Simulation summary

According to DFT-r2SCAN, hexagonal ScNi7 in P-6m2, #187 has a width of the energy range where the principal components of Re ε differ in sign of 0.00 eV and a mean imaginary part of the interband dielectric function from 800 to 2500 nm of 54.

At the DFT-r2SCAN level, orthorhombic La2Ni3P in Fmmm, #69 shows a width of the energy range where the principal components of Re ε differ in sign of 0.00 eV and a mean imaginary part of the interband dielectric function from 800 to 2500 nm of 41.

According to DFT-r2SCAN, tetragonal Y3Mg4Ag in P4/mmm, #123 has a width of the energy range where the principal components of Re ε differ in sign of 0.00 eV and a mean imaginary part of the interband dielectric function from 800 to 2500 nm of 38.

At the DFT-r2SCAN level, tetragonal Sr2MgPd4Ge3 in P-4m2, #115 shows a width of the energy range where the principal components of Re ε differ in sign of 0.00 eV and a mean imaginary part of the interband dielectric function from 800 to 2500 nm of 33.

According to DFT-r2SCAN, tetragonal Cu2Si in I41/amd, #141 has a width of the energy range where the principal components of Re ε differ in sign of 0.00 eV and a mean imaginary part of the interband dielectric function from 800 to 2500 nm of 50.

According to DFT-r2SCAN, orthorhombic SrLaIn4 in Imm2, #44 has a width of the energy range where the principal components of Re ε differ in sign of 0.00 eV and a mean imaginary part of the interband dielectric function from 800 to 2500 nm of 35.

According to DFT-r2SCAN, tetragonal La2Pd3PtSi4 in P-4m2, #115 has a width of the energy range where the principal components of Re ε differ in sign of 0.00 eV and a mean imaginary part of the interband dielectric function from 800 to 2500 nm of 31.

According to DFT-r2SCAN, Zr2MnZn in P4/mmm has a width of the energy range where the principal components of Re ε differ in sign of 0.00 eV and a mean imaginary part of the interband dielectric function from 800 to 2500 nm of 32.

According to DFT-r2SCAN, Zr3Ni2Zn9 in Immm has a width of the energy range where the principal components of Re ε differ in sign of 0.00 eV and a mean imaginary part of the interband dielectric function from 800 to 2500 nm of 43.

According to DFT-r2SCAN, tetragonal Sr2MgGa4Sn3 in P-4m2, #115 has a width of the energy range where the principal components of Re ε differ in sign of 0.05 eV and a mean imaginary part of the interband dielectric function from 800 to 2500 nm of 33.

According to DFT-r2SCAN, GdNiAl in P-62m has a width of the energy range where the principal components of Re ε differ in sign of 0.00 eV and a mean imaginary part of the interband dielectric function from 800 to 2500 nm of 38.

According to DFT-r2SCAN, rhombohedral LaSc3Al8 in R3m, #160 has a width of the energy range where the principal components of Re ε differ in sign of 0.00 eV and a mean imaginary part of the interband dielectric function from 800 to 2500 nm of 38.